Computed values

SrLuPd₂ (space group Fm3̄m, cubic), (110) face; r2SCAN; work function Φ: 2.64 eV
chalcopyrite LiGaTe2 (space group I-42d); r²SCAN+rVV10; net spin moment: 0.00 μ_B/atom
NV⁻ center in diamond with Ge at the cap site and 0.57% ¹³C under (+2, +1, 0)% strain; r²SCAN hyperfine tensors; number of nuclear quantum memories per colour centre: 0.237
KBaNiF₇ (space group P2₁, monoclinic); r²SCAN+U; net spin moment: 0.00 μ_B/atom
CaLa₂H₈ (space group P3̄m1, trigonal); r2SCAN; density ρ: 4.11 g/cm^3; energy above the convex hull of competing phases: 37 meV per atom; atomisation energy per atom: 3.26 eV/atom
Si: silicon with 1 C and 1 P added, and 3 Si removed, in charge state +1, structure b3ab78; r2SCAN; energy difference ΔE with respect to the starting configuration: -0.62 eV
KCuTe (space group P4/nmm, tetragonal); r²SCAN+rVV10; net spin moment: 0.00 μ_B/atom
BaYAgTe₃ (space group Cmcm, orthorhombic); r²SCAN+rVV10; net spin moment: 0.00 μ_B/atom
Cd₂(SO₄)(OH)₂ (space group C2/c, monoclinic); r2SCAN; calculated direct band gap: 3.56 eV
CoNiSi (space group Pnma, orthorhombic); r2SCAN; net spin moment: 0.21 μ_B/atom
aluminum-doped 4H-SiC with a doping concentration of 10^18.5 cm⁻³, grown at 1900 °C and anion share 0.8; VASP (PBEsol with hybrid band edges); log₁₀ of the free-hole density nh in cm⁻³: 16.24; log10(compensating charge concentration [cm^-3]): 14.66; common logarithm of the solubility per cubic centimeter: 19.93; supersaturation Δμ: -1.07 eV
InAlS3 (space group C2/m); HSE06; calculated direct band gap: 2.27 eV; density ρ: 3.64 g/cm^3